Within r2SCAN+rVV10, KTiNi5Te2 [P4/mmm] is found to have a hyperbolic window width ΔE of 0.26 eV, a metric chroma (C*) of 7, a L* of 73, an a* value of 4, a b* component in CIE L*a*b* color space of -6 and a minimum plasma energy over polarizations of 0.53 eV.
RaInSn4 [No. 191] was studied in r2SCAN+rVV10, where its hyperbolic window width ΔE equals 0.15 eV, its metric chroma (C*) equals 1, its L* equals 86, its a* value equals 0.00, its b* component in CIE L*a*b* color space equals -1 and its minimum plasma energy over polarizations equals 3.67 eV.
Within r2SCAN+rVV10, PbTa2Te4 [No. 166] is found to have a hyperbolic window width ΔE of 0.20 eV, a metric chroma (C*) of 5, a L* of 68, an a* value of -5, a b* component in CIE L*a*b* color space of -1 and a minimum plasma energy over polarizations of 1.96 eV.
Within r²SCAN, Li2RhPb [No. 216] is found to have a hyperbolic window width ΔE of 0.00 eV, a metric chroma (C*) of 10, a L* of 81, an a* value of 0.00, a b* component in CIE L*a*b* color space of 10 and a minimum plasma energy over polarizations of 6.41 eV.
Heusler LiPd2Ge was studied in r²SCAN, where its hyperbolic window width ΔE equals 0.00 eV, its metric chroma (C*) equals 22, its L* equals 76, its a* value equals 8, its b* component in CIE L*a*b* color space equals 20 and its minimum plasma energy over polarizations equals 7.23 eV.
Within r2SCAN+rVV10, LiBaBi2Br [P4/nmm] is found to have a hyperbolic window width ΔE of 1.76 eV, a metric chroma (C*) of 8, a L* of 82, an a* value of -1, a b* component in CIE L*a*b* color space of 8 and a minimum plasma energy over polarizations of 0.65 eV.
Within r2SCAN+rVV10, Lu2SnI2 [P-3m1] is found to have a hyperbolic window width ΔE of 0.00 eV, a metric chroma (C*) of 11, a L* of 53, an a* value of 8, a b* component in CIE L*a*b* color space of -8 and a fraction of incident solar radiation absorbed by a flat surface of 68 %.
Within r2SCAN+rVV10, ThSn2 [Cmcm] is found to have a hyperbolic window width ΔE of 0.00 eV, a metric chroma (C*) of 3, a L* of 78, an a* value of 1, a b* component in CIE L*a*b* color space of 3 and a minimum plasma energy over polarizations of 2.24 eV.
HgCd2 [No. 139] was studied in r2SCAN+rVV10, where its hyperbolic window width ΔE equals 0.00 eV, its metric chroma (C*) equals 4, its L* equals 91, its a* value equals -2, its b* component in CIE L*a*b* color space equals -4 and its minimum plasma energy over polarizations equals 7.81 eV.
Within r²SCAN, W4TcSiB2 [No. 140] is found to have a hyperbolic window width ΔE of 0.00 eV, a metric chroma (C*) of 14, a L* of 83, an a* value of 5, a b* component in CIE L*a*b* color space of 13 and a minimum plasma energy over polarizations of 4.55 eV.
TlBiZr2Cl4 [No. 187] was studied in r2SCAN+rVV10, where its hyperbolic window width ΔE equals 0.40 eV, its metric chroma (C*) equals 9, its L* equals 67, its a* value equals 0.00, its b* component in CIE L*a*b* color space equals -9 and its minimum plasma energy over polarizations equals 0.31 eV.
Within r²SCAN, NaZn4Sb3 [No. 194] is found to have a hyperbolic window width ΔE of 0.00 eV, a metric chroma (C*) of 6, a L* of 72, an a* value of -2, a b* component in CIE L*a*b* color space of -5 and a fraction of incident solar radiation absorbed by a flat surface of 60 %.
Within r²SCAN, NaPdGa [No. 62] is found to have a hyperbolic window width ΔE of 0.00 eV, a metric chroma (C*) of 7, a L* of 85, an a* value of 1, a b* component in CIE L*a*b* color space of 7 and a minimum plasma energy over polarizations of 3.99 eV.
SnSb2Te [R3m] was studied in r²SCAN, where its hyperbolic window width ΔE equals 0.00 eV, its metric chroma (C*) equals 4, its L* equals 80, its a* value equals 2, its b* component in CIE L*a*b* color space equals -4 and its fraction of incident solar radiation absorbed by a flat surface equals 44 %.
SrMg2Pd [No. 63] was studied in r²SCAN, where its hyperbolic window width ΔE equals 0.00 eV, its metric chroma (C*) equals 13, its L* equals 85, its a* value equals -1, its b* component in CIE L*a*b* color space equals 13 and its minimum plasma energy over polarizations equals 3.52 eV.
ThTe5 [No. 63] was studied in r2SCAN+rVV10, where its hyperbolic window width ΔE equals 1.85 eV, its metric chroma (C*) equals 7, its L* equals 78, its a* value equals 3, its b* component in CIE L*a*b* color space equals 6 and its minimum plasma energy over polarizations equals 0.24 eV.
CaCuGa3 [No. 107] was studied in r²SCAN, where its hyperbolic window width ΔE equals 0.00 eV, its metric chroma (C*) equals 4, its L* equals 81, its a* value equals -1, its b* component in CIE L*a*b* color space equals 3 and its minimum plasma energy over polarizations equals 6.32 eV.
IrSn4 [No. 68] was studied in r²SCAN, where its hyperbolic window width ΔE equals 0.00 eV, its metric chroma (C*) equals 2, its L* equals 81, its a* value equals -1, its b* component in CIE L*a*b* color space equals -1 and its minimum plasma energy over polarizations equals 3.90 eV.
BaZnSb2 [No. 11] was studied in r2SCAN+rVV10, where its hyperbolic window width ΔE equals 0.00 eV, its metric chroma (C*) equals 9, its L* equals 68, its a* value equals 5, its b* component in CIE L*a*b* color space equals -8 and its fraction of incident solar radiation absorbed by a flat surface equals 57 %.
LiPd2Al [No. 225] was studied in r²SCAN, where its hyperbolic window width ΔE equals 0.00 eV, its metric chroma (C*) equals 8, its L* equals 82, its a* value equals 2, its b* component in CIE L*a*b* color space equals 8 and its minimum plasma energy over polarizations equals 7.37 eV.
Th2CTe [R-3m] was studied in r²SCAN, where its hyperbolic window width ΔE equals 0.00 eV, its metric chroma (C*) equals 8, its L* equals 62, its a* value equals 6, its b* component in CIE L*a*b* color space equals -5 and its fraction of incident solar radiation absorbed by a flat surface equals 53 %.
Th2O2Te3 [No. 99] was studied in r2SCAN+rVV10, where its hyperbolic window width ΔE equals 1.47 eV, its metric chroma (C*) equals 4, its L* equals 59, its a* value equals 1, its b* component in CIE L*a*b* color space equals -4 and its minimum plasma energy over polarizations equals 0.32 eV.
Within r2SCAN+rVV10, LuHI [No. 166] is found to have a hyperbolic window width ΔE of 0.00 eV, a metric chroma (C*) of 10, a L* of 62, an a* value of -5, a b* component in CIE L*a*b* color space of -9 and a fraction of incident solar radiation absorbed by a flat surface of 72 %.
L10 PtZn [P4/mmm] was studied in r2SCAN+rVV10, where its hyperbolic window width ΔE equals 0.00 eV, its metric chroma (C*) equals 5, its L* equals 80, its a* value equals 0.00, its b* component in CIE L*a*b* color space equals 5 and its minimum plasma energy over polarizations equals 6.87 eV.